Calculations on trigonal zirconium molybdate (ZrMo2O8) in P-3m1 (uniaxial strain ε = +1% along [1-100]) with HSE06+D3 yield a theoretical minimum vertical band gap of 4.780 eV, an E(ε) − E(0) of 0.464 meV/atom and a uniaxial stress σ (positive in tension) of 0.848 GPa.
Calculations on trigonal sodium calcium lanthanum bromide NaCaLaBr6 in P3 (with the lattice vectors of NaSrLaBr6) with optB88-vdW yield a theoretical minimum vertical band gap of 3.005 eV.
Calculations on tetragonal Sn2Si5C in I-4 (+1.2% equibiaxial strain in (001)) with vdW-DF-cx yield a theoretical minimum vertical band gap of 0.242 eV.
Calculations on tetragonal BaAgSeF in P4/nmm with HSE06 yield a theoretical minimum vertical band gap of 2.417 eV and a hole effective mass (harmonic mean over directions) of 0.658 m_0.
With TM, we obtain for IrSbTe in P213 a theoretical minimum vertical band gap of 1.145 eV.
Calculations on monoclinic hafnium tin platinum sulfide HfSnPt2S8 in P2/m (-2% equibiaxial strain in (001)) with HSE06 yield a theoretical minimum vertical band gap of 1.837 eV.
With HSE06+D3, we obtain for triclinic C10H7F2N3O in P-1 (pressurized to 0.5 GPa) a theoretical minimum vertical band gap of 4.406 eV.
Calculations on orthorhombic SbNO in I2_12_12_1 (ε = -4.5% along [001], all other strain components zero) with HSE06 yield a theoretical minimum vertical band gap of 2.894 eV, a hole effective mass (harmonic mean over directions) of 3.013 m_0, an E(ε) − E(0) of 4.294 meV/atom and a uniaxial stress σ (positive in tension) of -1.460 GPa.
Calculations on triclinic C9H5N in P-1 (pressurized to 2 GPa) with HISS yield a theoretical minimum vertical band gap of 4.141 eV.
With HLE16, we obtain for monoclinic magnesium zinc mercury sulfide MgZnHg4S6 in Cm a theoretical minimum vertical band gap of 1.570 eV.
Calculations on cubic sodium barium tantalum oxide NaBa4Ta3O12 in Im-3m (shear strain of +1.5% between the [110] and [001] directions) with r2SCAN yield a theoretical minimum vertical band gap of 3.523 eV.
Calculations on tetragonal ordered CdS0.8Se0.2 in I4/m (uniaxial strain ε = -2% along [001]) with HSE06 yield a theoretical minimum vertical band gap of 1.402 eV and an optical transition energy (median) of 5.411 eV.